DFT results

compound & space group & method & remark & net magnetic moment μ [Bohr magnetons per atom] \\
\hline
stannite BeCu2S4Sn & - & HSE06 & - & 0.0 \\
PtTm2 & Pnma, orthorhombic & r2SCAN & 4f moments left out & 0.0 \\